First-principles data

| Crystal | Space group | Theory | Remark | Mixing enthalpy with respect to C2/m BaSrGa8 and C2/m BaSrAl8 [meV atom⁻¹] |
|---|---|---|---|---|
| BaSrAl4Ga4 | C2/m | PBE+D3(BJ) | doubtful: it includes the strain energy of another functional's geometry | -45.08 |